First-principles data

A neutral Rh antisite on the Pt site in Al4Pt3Rh (space group R3, No. 146) (simulation box of 32 atoms) was studied in HISS, where its density of electronic states g(E) within roughly 0.4 eV on either side of the Fermi level equals 0.365 states/eV per atom.
W on the Mn site in manganese aluminum boride MAB phase (1-in-10 replacement) was studied in DFT-PBEsol, where its density of electronic states g(E) within roughly 0.4 eV on either side of the Fermi level equals 0.599 states/eV per atom, its spin polarization near E_F equals 17.62 %, its cell spin magnetic moment equals 3.262 μ_B and its maximum local spin moment equals 0.541 μ_B.
A neutral Nb antisite on the Hf site in AlNbHf2 (space group P4/mmm, No. 123) (simulation box of 32 atoms) was studied in DFT-PBEsol, where its density of electronic states g(E) within roughly 0.4 eV on either side of the Fermi level equals 0.954 states/eV per atom.
La on the Ti site in C11b PdTi2 (10% La-doped) was studied in DFT (LDA), where its density of electronic states g(E) within roughly 0.4 eV on either side of the Fermi level equals 0.890 states/eV per atom.